Calculated properties

1. TiGeO₄ (space group Cmmm), neutral vacancy on the O sublattice (next to 1 Ge and 2 Ti), periodic cell with 24 atoms: DFT (PBEsol) mean outward shift of the defect site's first shell of neighbours -0.150 Å, largest shift of a host atom 0.694 Å
2. AlGa₂P₃ (space group I4̄m2), neutral vacancy on the P sublattice (next to 4 Ga), periodic cell with 30 atoms: DFT (PBEsol) mean outward shift of the defect site's first shell of neighbours -0.229 Å, largest shift of a host atom 0.264 Å
3. Ta3WMo3 (space group R3m), neutral Ta vacancy (site 3 of 3), 28-atom cell: DFT (PBEsol) mean outward shift of the defect site's first shell of neighbours -0.023 Å, largest shift of a host atom 0.058 Å
4. TiTa₂NbC₄ (space group P2/m), neutral vacancy on the Nb sublattice, periodic cell with 32 atoms: DFT (PBEsol) mean outward shift of the defect site's first shell of neighbours 0.029 Å, largest shift of a host atom 0.112 Å
5. YScO₃ (space group R3c), neutral vacancy on the Y sublattice, periodic cell with 30 atoms: DFT (PBEsol) mean outward shift of the defect site's first shell of neighbours 0.327 Å, largest shift of a host atom 0.389 Å
6. ZrSn₂GeO₈ (space group I4̄), neutral vacancy on the O sublattice (next to 2 Sn and 1 Zr), periodic cell with 24 atoms: DFT (PBE) mean outward shift of the defect site's first shell of neighbours -0.032 Å, largest shift of a host atom 0.452 Å
7. Cd5Hg2ZnSe8 (space group P1), neutral Se vacancy (site 1 of 8), 32-atom cell: r2SCAN meta-GGA mean outward shift of the defect site's first shell of neighbours -0.079 Å, largest shift of a host atom 1.268 Å
8. MgVPBr (space group P4/mmm), neutral vanadium-on-Mg antisite defect, periodic cell with 32 atoms: DFT (PBE) mean outward shift of the defect site's first shell of neighbours -0.076 Å, largest shift of a host atom 0.096 Å
9. Mg₂CdZnO₄ (space group P4/mmm), neutral vacancy on the O sublattice (next to 2 Cd and 4 Mg), periodic cell with 32 atoms: DFT (PBE) mean outward shift of the defect site's first shell of neighbours -0.085 Å, largest shift of a host atom 0.678 Å
10. SnGe2Si2 (space group Cm), neutral Si-on-Ge antisite (next to 3 Si and 1 Sn), 30-atom cell: DFT (PBEsol) mean outward shift of the defect site's first shell of neighbours -0.040 Å, largest shift of a host atom 0.041 Å
11. Sn₃GeO₈ (space group Pmmm), neutral vacancy on the O sublattice (site 3 of 4), periodic cell with 24 atoms: r2SCAN meta-GGA mean outward shift of the defect site's first shell of neighbours -0.062 Å, largest shift of a host atom 0.306 Å
12. Ga₂Al₂SiO₈ (space group C2/m), neutral vacancy on the O sublattice (next to 2 Al and 1 Si), periodic cell with 26 atoms: DFT (PBEsol) mean outward shift of the defect site's first shell of neighbours -0.043 Å, largest shift of a host atom 0.093 Å
13. GeSi₅N₈ (space group Pm), neutral vacancy on the N sublattice (site 1 of 8), periodic cell with 28 atoms: DFT (PBEsol) mean outward shift of the defect site's first shell of neighbours -0.084 Å, largest shift of a host atom 0.438 Å
14. PbTi₃O₈ (space group Cmmm), neutral vacancy on the O sublattice (next to 1 O, 1 Pb and 2 Ti), periodic cell with 24 atoms: DFT (PBEsol) mean outward shift of the defect site's first shell of neighbours -0.181 Å, largest shift of a host atom 0.840 Å
15. SnSi4Ge5 (space group Imm2), neutral Sn-on-Si antisite (site 1 of 4), 30-atom cell: DFT (PBEsol) mean outward shift of the defect site's first shell of neighbours 0.167 Å, largest shift of a host atom 0.183 Å
16. SiGe₅ (space group I4̄m2), neutral Ge-on-Si antisite defect, periodic cell with 30 atoms: DFT (PBEsol) mean outward shift of the defect site's first shell of neighbours 0.041 Å, largest shift of a host atom 0.041 Å